gas-phase reaction As(hmds)3 → As(hmds)2 + hmds, hmds: bis(trimethylsilyl)amido; ωB97M-V//PBE0-D3(BJ) (remark: not checked against measurements); BDE_298: 245.4 kJ mol⁻¹; free energy change ΔG for the reaction at 298 K, 1 bar: 159 kJ mol⁻¹; free energy change ΔG for the reaction at 500 K, 1 bar: 101 kJ mol⁻¹; free energy change ΔG for the reaction at 700 K, 1 bar: 45 kJ mol⁻¹
In-Ga-O in the amorphous phase (In:Ga at. ratio 3:1), O atom (bonded to 4 In; 3.76 Å from the defect) at interstitial H (charge -1; as H on metal; nearest metals In at 1.7 Å, Ga at 2.3 Å, In at 3.0 Å, Ga at 3.2 Å and Ga at 3.2 Å); HSE06 on r²SCAN geometries (remark: such values missed their lab check; a learned potential made the glass; the structure isn't a minimum in HSE06; usually not the lowest form at this charge; includes a lasting rearrangement of the glass); ¹⁷O quadrupolar coupling constant C_Q: -1.52 MHz
amorphous InGaZnO$_4$, Ga atom (bonded to 5 O; 3.86 Å from the defect) at an O vacancy (charge +2; the missing O was bonded to 1 In and 3 Zn; nearest metals Zn at 2.0 Å, In at 2.2 Å, Zn at 2.4 Å, Zn at 2.7 Å and Zn at 3.3 Å); DFT (r2SCAN) (remark: not checked against measurements; a learned potential made the glass; includes a lasting rearrangement of the glass; without the cell's charged background, about 0.2 eV higher per unit of positive charge; with the core hole its sign may differ); Ga 1s BE shift (initial state only) vs. mean Ga BE of the defect-free film: 0.10 eV; initial-state ΔBE(Ga 1s) vs. the same atom without the defect: 0.25 eV
gaseous BHMeCl, name: chloro(methyl)borane; binary-encounter-Bethe (BEB) theory on Hartree-Fock orbitals with an ωB97M-V threshold (remark: not checked against measurements); total electron-impact ionization cross section at 12 eV: 0.112 Å²; total electron-impact ionization cross section at 15 eV: 0.756 Å²; total electron-impact ionization cross section at 20 eV: 2.69 Å²; total electron-impact ionization cross section at 30 eV: 5.48 Å²; total electron-impact ionization cross section at 50 eV: 7.74 Å²; total electron-impact ionization cross section at 70 eV: 8.17 Å²
a-In–Ga–Zn–O with cation ratio In:Ga:Zn = 1:2:1, Zn atom (bonded to 4 O; 3.69 Å from the defect) at an O vacancy holding one H (charge -1; as H on metal; the missing O was bonded to 1 In, 1 Ga and 1 Zn; nearest metals In at 2.0 Å, Zn at 2.1 Å, Ga at 2.6 Å, Ga at 3.2 Å and Zn at 3.5 Å); HSE06 on r²SCAN geometries (remark: such values missed their lab check; a learned potential made the glass; metals trap two of the electrons, and in HSE06 such forms are almost never as stable as charge +1; includes a lasting rearrangement of the glass); ⁶⁷Zn quadrupolar coupling constant C_Q: -18.4 MHz
wurtzite ZnO (P63mc), vacancy on O's site, charge +2, no free-carrier scattering, 1e20 defects/cm³, averaged over directions; PBEsol (partly with r²SCAN force constants) + T-matrix and Boltzmann transport (remark: the same calculation in r2SCAN missed its lab check on dopants that give free carriers; the defect's scattering is probably a little low; a lower structure may have been missed; this charge state may not be the stable one); phonon thermal conductivity at 300 K with mean free paths limited to 20 nm by boundary scattering: 7.92 W/m·K; phonon thermal conductivity at 300 K with mean free paths limited to 100 nm by boundary scattering: 13.2 W/m·K; phonon thermal conductivity at 300 K with mean free paths limited to 1000 nm by boundary scattering: 19.5 W/m·K
GaN(0001) with H background coverage around the reaction site, reaction NH2* + H* → NH3(g) (recombinative desorption) at two neighbouring top atoms (In-NH2 and Ga-H), 75% H coverage of the top-layer atoms, lateral cell area 1.05 nm²; r²SCAN+rVV10 (remark: the surface rearranged as it relaxed); TS distance between the N and H atoms that become bonded: 1.50 Å; TS bond length of the Ga–H bond that is cleaved: 1.84 Å; TS bond length of the In–N bond that is cleaved: 3.48 Å; lower bound on the TS imaginary frequency: 1358 cm-1
gas-phase dissociation Rh(CO)(PMe3) → Rh(CO) + PMe3; B2GP-PLYP-D3(BJ)//ωB97X-D3(BJ) (remark: not checked against measurements); 0 K bond dissociation energy: 1.99 eV
Al3Ni (Pnma), r2SCAN structure, axes c < a < b; hybrid DFT (HSE06); G/A (ballistic) across (001): 0.486 ×10¹⁵ S/m²; G/A (ballistic) across (100): 0.432 ×10¹⁵ S/m²; G/A (ballistic) across (010): 0.547 ×10¹⁵ S/m²; G/A (ballistic) across (110): 0.497 ×10¹⁵ S/m²; G/A (ballistic) across (101): 0.467 ×10¹⁵ S/m²; G/A (ballistic) across (011): 0.500 ×10¹⁵ S/m²
model SiOCH: methylated a-SiO$_2$, 2.8 Si-CH$_3$ nm⁻², 1.4 OH nm⁻², methoxytrimethylsilane adsorbed, 1.45 nm² supercell; transition-state theory on r²SCAN+rVV10 (remark: not checked against measurements; one patch of a glass that a learned potential made; the slab may have a lower form); activation energy for molecular desorption from the Arrhenius equation at 250 °C: 0.78 eV; log10 of the frequency factor for molecular desorption in s⁻¹ at 250 °C: 18.2; base-10 logarithm of the rate constant for desorption of the intact molecule in s⁻¹ at 150 °C: 8.9; base-10 logarithm of the rate constant for desorption of the intact molecule in s⁻¹ at 250 °C: 10.7; base-10 logarithm of the rate constant for desorption of the intact molecule in s⁻¹ at 350 °C: 11.9; base-10 logarithm of the rate constant for desorption of the intact molecule in s⁻¹ at 450 °C: 12.7
single Pt adatom on hydroxylated α-Al2O3(0001), with 15.3 bridging OH per nm², unreacted adsorbed state; DFT (PBEsol) (remark: the same calculation in r2SCAN+rVV10 missed its lab check; the program warned about an electronic state); energy gain on adsorption of an isolated atom, E(slab) + E(free atom) − E(adatom/slab): 2.21 eV
monoclinic HfO$_2$ (P2$_1$/c), point defect $\mathrm{Na_{Hf}}$; DD-RSH-CAM; r$_{min}$(Na–O), charge state q = -3: 2.18 Å; Δr(Na) from the lattice site, q = -3: 0.06 Å
silylation channel of the gas-phase CuCl + SiH$_2$Cl$_2$ reaction leading to Cu(SiHCl$_2$) + HCl; transition-state theory with Eckart tunneling on ωB97M-V//ωB97X-D3(BJ) (remark: not checked against measurements); log10 of the reaction efficiency k/k$_{coll}$ at 100 °C in the high-pressure limit: -16.5; log10 of the reaction efficiency k/k$_{coll}$ at 200 °C in the high-pressure limit: -13.8; log10 of the reaction efficiency k/k$_{coll}$ at 300 °C in the high-pressure limit: -12.0; log10 of the reaction efficiency k/k$_{coll}$ at 400 °C in the high-pressure limit: -10.7
gas-phase dissociation CH3CCl3⁺ (in loosely held pieces) → CCl3 + CH3⁺, parent molecule: 1,1,1-trichloroethane; ωB97M-V//ωB97X-D3(BJ) (remark: not checked against measurements); dissociation energy D_0: 2.85 eV
gaseous IrCl(CO), name: carbonylchloroiridium; ωB97M-V//ωB97X-D3(BJ); contribution of iridium 6s atomic orbitals to the molecular orbital holding the excess electron in the relaxed anion: 48 %; contribution of iridium 5d atomic orbitals to the molecular orbital holding the excess electron in the relaxed anion: 47 %; root-mean-square (RMS) radius of the orbital occupied by the extra electron in the geometry-optimized anion: 1.6 Å
isolated system of one neutral fluorine atom and one neutral strontium atom, energetically most favorable electronic state identified; scalar-relativistic r²SCAN; E(next) − E(lowest) for the electron configurations found at R = 0.6 Å: 0.81 eV; E(next) − E(lowest) for the electron configurations found at R = 0.7 Å: 0.81 eV; E(next) − E(lowest) for the electron configurations found at R = 0.8 Å: 0.34 eV; E(next) − E(lowest) for the electron configurations found at R = 0.9 Å: 0.59 eV; E(next) − E(lowest) for the electron configurations found at R = 1 Å: 0.79 eV; E(next) − E(lowest) for the electron configurations found at R = 1.1 Å: 0.98 eV
surface reaction CH$_3$CHO* + O* ⟶ CH$_3$CO* + OH* on the Mo(110) slab; harmonic transition-state theory on optB88-vdW//rev-vdW-DF2 (remark: the same calculation in rev-vdW-DF2 missed its lab check on barriers; a lower path, on which other bonds change too, may exist); lg(k$_f$/s⁻¹) at 200 °C, site-normalised, unit coverages: -2.8; lg(k$_f$/s⁻¹) at 300 °C, site-normalised, unit coverages: 0.0; lg(k$_f$/s⁻¹) at 400 °C, site-normalised, unit coverages: 1.9; log10 of the reverse rate constant in s⁻¹ at 300 °C, per site at unit coverages: 4.6
cleavage of fluorine from surface-bound SiHF, with SiH and F both staying adsorbed, on tetragonal WSi$_2$(112) terminated by silicon; harmonic transition-state theory on RPBE//rev-vdW-DF2 (remark: the surface itself rearranges); log10 of the forward rate coefficient in s⁻¹ at 200 °C: 5.3; log10 of the forward rate coefficient in s⁻¹ at 300 °C: 6.5; log10 of the forward rate coefficient in s⁻¹ at 400 °C: 7.4; log10 of the reverse rate constant in s⁻¹ at 300 °C, per site at unit coverages: 3.6
clean TiN(100) surface, HfCl4 adsorbed on a full inhibitor layer of 3-hexyne (bound by hexyne → C6H9* + ½ H2; 2.8 per nm²), 1.78 nm² supercell; transition-state theory on optB88-vdW//r²SCAN+rVV10 (remark: not checked against measurements; its electronic state is in doubt; with estimated vibrations); base-10 logarithm of the rate constant for desorption of the intact molecule in s⁻¹ at 150 °C: 11.3; base-10 logarithm of the rate constant for desorption of the intact molecule in s⁻¹ at 250 °C: 12.3; base-10 logarithm of the rate constant for desorption of the intact molecule in s⁻¹ at 350 °C: 13.0
CO-for-N substitution in a suspended h-BN monolayer; r²SCAN+rVV10 + spin-orbit coupling (remark: such values missed their lab check); ε(+/0) − E$_v$: -0.26 eV; ε(+1/0) vs. vacuum: -6.30 eV; acceptor ionization energy (0/−): 2.74 eV; ε(0/-1) vs. vacuum: -3.30 eV
Cl-passivated Si(111), reaction P(SiH3)3(g) + Cl* → P(SiH3)2* + SiH3Cl(g) (exchange with a surface group; the two bonds swap partners) at a surface Si atom, 1.15 nm² supercell; transition-state theory on HSE06-D3(BJ)//r²SCAN+rVV10 with a ωB97M-V cluster correction (remark: not checked against measurements); log10 reaction rate (s⁻¹ per free site, from the gas, 1 Torr, 400 °C): -22.7; log10 reaction rate (s⁻¹ per free site, from the gas, 1 Torr, 600 °C): -18.0; log10 reaction rate (s⁻¹ per free site, from the gas, 1 Torr, 800 °C): -14.9; log10 reaction rate (s⁻¹ per free site, from the gas, 1 Torr, 1000 °C): -12.8; log10 k for the surface reaction of the adsorbed reactant (k in s⁻¹, 400 °C): -14.7; log10 k for the surface reaction of the adsorbed reactant (k in s⁻¹, 600 °C): -9.5
*CH$_2$NH → *CHNH + *H over W(110); harmonic transition-state theory on RPBE//rev-vdW-DF2; log10 of the forward rate coefficient in s⁻¹ at 200 °C: 10.8; log10 of the forward rate coefficient in s⁻¹ at 300 °C: 11.2; log10 of the forward rate coefficient in s⁻¹ at 400 °C: 11.5; log10 of the reverse rate constant in s⁻¹ at 300 °C, per site at unit coverages: 4.5; log10 of the reactive uptake coefficient per gas-surface collision at T = 300 °C: 0.0
CFBrI$_2$⁻(g) → CFI$_2$(g) + Br⁻(g); ωB97M-V//ωB97X-D3(BJ) (remark: not checked against measurements); dissociation energy D_0: 0.96 eV
In-Ga-O in the amorphous phase (In:Ga at. ratio 1:1), Ga atom (bonded to 5 O; 3.64 Å from the defect) at an O vacancy (charge +2; the missing O was bonded to 1 In and 2 Ga; nearest metals Ga at 2.3 Å, Ga at 2.3 Å, Ga at 2.6 Å, Ga at 2.8 Å and In at 3.1 Å); HSE06 on r²SCAN geometries (remark: such values missed their lab check; a learned potential made the glass); gallium-71 quadrupolar coupling C_Q: -29.0 MHz
atomic H adsorbed on Ni/Si-terminated NiSi(111) precovered with 1.9 acac per nm², 1.54 nm² cell, acac: acetylacetonate; rev-vdW-DF2; adsorbate net charge from Bader charge analysis: -0.64 e; ΔΦ (after minus before adsorption): 0.00 eV; highest harmonic vibrational frequency of the adsorbate: 2006 cm-1
the gas-phase reaction Ni(allyl)(hfac) → Ni(allyl) + hfac, hfac: hexafluoroacetylacetonato; r²SCAN-D4//PBE0-D3(BJ) (remark: not checked against measurements); BDE_298: 514.7 kJ mol⁻¹
clean GaAs(001) with the c(4×4)β reconstruction, reaction Ga(CH3)3(g) → Ga(CH3)2* + CH3* (dissociative adsorption) at the two atoms of one dimer (bare As and bare As), middle dimer of the dimer group, 1.28 nm² slab cell; transition-state theory on RPBE//r²SCAN+rVV10 (remark: r2SCAN+rVV10 missed its lab check on barriers); base-10 logarithm of the per-site rate (s⁻¹, per free site) of barrier crossing from the gas at 1 Torr and 400 °C: -14.1; base-10 logarithm of the per-site rate (s⁻¹, per free site) of barrier crossing from the gas at 1 Torr and 550 °C: -11.4; base-10 logarithm of the per-site rate (s⁻¹, per free site) of barrier crossing from the gas at 1 Torr and 700 °C: -9.6
MgZn2-type KAg$_2$, r2SCAN-relaxed structure; DFT (r2SCAN); G/A (ballistic) across (0001): 0.301 ×10¹⁵ S/m²; G/A (ballistic) across (10-10): 0.346 ×10¹⁵ S/m²; G/A (ballistic) across (11-20): 0.358 ×10¹⁵ S/m²; G/A (ballistic) across (10-11): 0.384 ×10¹⁵ S/m²
(100)-oriented TiO$_2$/SnO$_2$ superlattice in the rutile structure, P2 phase, 3/3 stacking of cation planes, no applied stress; r²SCAN+rVV10 (remark: not checked against measurements); O contribution to the valence band maximum: 0.99; normalized projection of the CBM onto Ti atoms: 0.67; normalized projection of the CBM onto O atoms: 0.18; normalized projection of the CBM onto Sn atoms: 0.15
wurtzite GaN (P63mc), interstitial B, charge +3, no free-carrier scattering, 1e20 defects/cm³, 300 K, relaxation-time approximation; r²SCAN + T-matrix and Boltzmann transport (remark: this method missed its lab check on dopants that give free carriers; the defect's scattering is probably a little low); frequency below which phonons carry 50% of the heat: 1.5 THz; cutoff phonon mean free path for 50% accumulation of κ$_{lat}$: 780 nm
gaseous CF3CO, name: trifluoroacetyl radical; binary-encounter-Bethe (BEB) theory on Hartree-Fock orbitals with an ωB97M-V threshold (remark: not checked against measurements); electron ionization (EI) cross-section peak energy: 118 eV
gas-phase reaction CH3CH2CCH → CH2CCH + CH3; optB88-vdW//PBE0-D3(BJ); reaction enthalpy at 298 K: 303.3 kJ mol⁻¹